Simulation summary

HSE06 gives the C_N–B_Si center in β-Si3N4 (charge -1, spin 1/2, on the N site with 3 Si at a mean 1.73 Å, about Cs symmetry, nucleus: N with 3 Si at 1.72 to 1.74 Å, 2.92 Å from the atom with the most spin, mean of 2 alike) a principal ¹⁴N hyperfine value (smallest in size) of 1.96 MHz, a principal ¹⁴N hyperfine value (middle in size) of 2.01 MHz, a principal ¹⁴N hyperfine value (largest in size) of 4.29 MHz and a core-polarization part of the isotropic ¹⁴N hyperfine coupling of -0.54 MHz. HSE06 predicts that the Va_N–Fe_Ga center in wurtzite GaN [P6_3mc] (charge 0, spin 2, about Cs symmetry, nucleus: N with 3 Ga at 1.91 to 1.94 Å and 1 Fe at 2.02 Å, 2.02 Å from the atom with the most spin, mean of 2 alike) has a principal ¹⁴N hyperfine value (smallest in size) of 2.03 MHz, a principal ¹⁴N hyperfine value (middle in size) of 2.64 MHz, a principal ¹⁴N hyperfine value (largest in size) of 3.94 MHz and a core-polarization part of the isotropic ¹⁴N hyperfine coupling of -0.58 MHz. HSE06 predicts that N on O's site next to a vacancy of O in Si2N2O [Cmc21] (charge 0, spin 1/2, about Cs symmetry, nucleus: N with 3 Si at 1.72 to 1.75 Å, 2.62 Å from the atom with the most spin, mean of 2 alike) has a principal ¹⁴N hyperfine value (smallest in size) of 5.63 MHz, a principal ¹⁴N hyperfine value (middle in size) of 5.75 MHz, a principal ¹⁴N hyperfine value (largest in size) of 15.3 MHz and a core-polarization part of the isotropic ¹⁴N hyperfine coupling of -2.95 MHz. HSE06 gives a C_N center in wurtzite AlN (charge +1, spin 1, about C1 symmetry, nucleus: N with 4 Al at 1.87 to 1.91 Å, 3.09 Å from the atom with the most spin, mean of 3 alike) a principal ¹⁴N hyperfine value (smallest in size) of 0.19 MHz, a principal ¹⁴N hyperfine value (middle in size) of 0.22 MHz, a principal ¹⁴N hyperfine value (largest in size) of 5.90 MHz and a core-polarization part of the isotropic ¹⁴N hyperfine coupling of -1.77 MHz. HSE06 predicts that interstitial N in beta-Ga2O3 [C2/m] (charge 0, spin 1/2, about C1 symmetry, nucleus: N with 1 O at 1.32 Å and 2 Ga at 1.89 to 1.94 Å, part of the defect and with the most spin) has a principal ¹⁴N hyperfine value (smallest in size) of -4.21 MHz, a principal ¹⁴N hyperfine value (middle in size) of -6.23 MHz, a principal ¹⁴N hyperfine value (largest in size) of 102 MHz and a core-polarization part of the isotropic ¹⁴N hyperfine coupling of -35.5 MHz. HSE06 gives the Va_N–Va_B center in h-BN (at the measured lattice, charge -1, spin 1/2, about C2v symmetry, nucleus: N with 2 B at 1.39 to 1.40 Å, with the most spin, mean of 2 alike) a principal ¹⁴N hyperfine value (smallest in size) of 86.8 MHz, a principal ¹⁴N hyperfine value (middle in size) of 90.0 MHz, a principal ¹⁴N hyperfine value (largest in size) of 155 MHz and a core-polarization part of the isotropic ¹⁴N hyperfine coupling of -21.5 MHz. HSE06 gives a N_Si center in c-Si (charge 0, spin 1/2, about C3v symmetry, nucleus: N with 3 Si at 1.84 Å, part of the defect, 3.14 Å from the atom with the most spin) a principal ¹⁴N hyperfine value (smallest in size) of 32.3 MHz, a principal ¹⁴N hyperfine value (middle in size) of 32.3 MHz, a principal ¹⁴N hyperfine value (largest in size) of 38.8 MHz and a core-polarization part of the isotropic ¹⁴N hyperfine coupling of -1.53 MHz. HSE06 gives a N_O center in InGaZnO4 [P2/m] (Ga and Zn ordered in rows, charge 0, spin 1/2, on the O site with 2 Ga and 2 Zn at a mean 2.03 Å, about Cs symmetry, nucleus: N with 2 Ga at 1.92 Å and 1 Zn at 1.98 Å, part of the defect and with the most spin) a principal ¹⁴N hyperfine value (smallest in size) of -7.99 MHz, a principal ¹⁴N hyperfine value (middle in size) of -8.01 MHz, a principal ¹⁴N hyperfine value (largest in size) of 109 MHz and a core-polarization part of the isotropic ¹⁴N hyperfine coupling of -40.0 MHz.